Computed values

formula, symmetry, system, method, remark, result
Sn3Ge, C2/m, "+1.5% uniaxial strain along [100], other dimensions held", PBE, -, density of states N(E) averaged over approximately E_F ± 0.2 eV 0.455 states/eV per atom
BeHgZn6S8, P3m1, -, PBEsol, -, mass density 4.617 g cm⁻³; average nearest-neighbor distance 2.289 Å; cell parameter a 3.779 Å; lattice parameter c 24.97 Å; average of the 4 shortest interatomic distances from the Be site 2.209 Å
Cs3GaP2, C2/c, -, PBE+D3(BJ), doubtful, hole effective mass m_h* harmonically averaged over directions 2.088 m0
Ti2HfBa3O9, Pmm2, "(100) in-plane biaxial strain of +2.4%, no out-of-plane cell relaxation", PET-OMat-S (machine-learned potential), -, elastic strain energy 13.48 meV atom⁻¹; direction-averaged in-plane stress σ_ip (positive for tension) 5.984 GPa